Simulation summary

At the HSE06 level, KO4Rb2V (No. 121) (under 2.5 GPa pressure) shows a calculated lowest direct band-gap energy E$_{dir}$ of 5.595 eV. According to RPA@r2SCAN, B$_2$NAs (Pmn2$_1$) has a formation energy per atom of 0.00 eV atom⁻¹. At the HSE06 level, Ti6CSb (R-3) shows a calculated band gap of 0.00 eV. At the LDA level, BaZnGa$_2$Si (I$\bar{4}$m2) shows an average DOS within approximately ±0.2 eV of the Fermi level of 0.284 states/eV per atom. According to HSE06, Sr$_2$CaNi$_3$Si$_6$ (C2/m) has a volume of 18.5 A^3/atom. According to PBEsol+U, NaCuHgSnSe$_4$ (I$\bar{4}$) (remark: doubtful: the gap is so narrow that the bands may be crossed or inverted) has a calculated lowest direct band-gap energy E$_{dir}$ of 0.103 eV. At the PET-OMat-S (machine-learned potential) level, Li$_2$S (lithium sulfide) (Pnma) (-1% equibiaxial strain in (100)) shows an energy difference ΔE with respect to the unstrained lattice of 0.843 meV per atom and an average in-plane normal stress (+ tensile, − compressive) of -0.944 GPa. At the PET-OMat-S (machine-learned potential) level, Hf$_3$SnO$_8$ (P$\bar{4}$3m) shows an orientation-averaged phonon thermal conductivity at 300 K of 2.858 W/(m K) and a mean phonon thermal conductivity κ$_{ph}$ at 300 K, excluding phonon-isotope scattering of 2.861 W/(m K). According to HSE06, Cs$_2$SrPbBi$_2$ (P$\bar{4}$m2) has an average DOS within approximately ±0.2 eV of the Fermi level of 0.211 states/eV per atom, a shear modulus (VRH average) of 4.81 GPa, a Young's modulus (Voigt–Reuss–Hill average) of 13.05 GPa, an elastic constant C$_{11}$ of 23.65 GPa, an elastic constant C$_{12}$ of 10.60 GPa and an elastic constant C$_{13}$ of 11.76 GPa. According to HSE12s, Ir$_5$Pt (Cmmm) (biaxially strained by +2% in the (001) plane, cell otherwise fixed) has an average DOS within approximately ±0.2 eV of the Fermi level of 0.829 states/eV per atom, an energy difference ΔE with respect to the unstrained lattice of 28.66 meV per atom and an average in-plane normal stress (+ tensile, − compressive) of 15.41 GPa. According to B3LYP+SOC, Ba$_3$Al$_2$MoO$_9$ (P$\bar{3}$m1) (remark: without LO-TO splitting) has a maximum zone-center phonon frequency (no LO-TO splitting) of 741 cm⁻¹. According to HSE06, InAl$_4$AsSb$_4$ (R3m) (uniaxial strain ε = -0.75% along [11$\bar{2}$0]) has a calculated lowest direct band-gap energy E$_{dir}$ of 0.506 eV. According to HSE06, CaZrTiPt$_2$ (I$\bar{4}$m2) has a calculated band gap of 0.00 eV. At the PBEsol+SOC level, MgScZr (P3m1) shows a volume of 22.8 A^3/atom. At the HSE06+D3(BJ) level, TiPt$_2$S$_3$Se$_3$ (P3m1) (-4.5% equibiaxial strain in (0001)) (remark: doubtful) shows a calculated lowest direct band-gap energy E$_{dir}$ of 0.771 eV. At the r2SCAN level, CsPbSe$_3$ (P$\bar{1}$) shows a lowest q = 0 optical phonon frequency ν$_{opt}$ (minus sign if imaginary) of 26.55 cm⁻¹.